Simulation summary

Compound; Space group; Method; Mean bond length at the Pb site for 7-fold coordination [Å]; Mean bond length at the Sn site for 7-fold coordination [Å]
SnPb3Cl8; Cm, no. 8; DFT-r2SCAN; 2.981; 2.979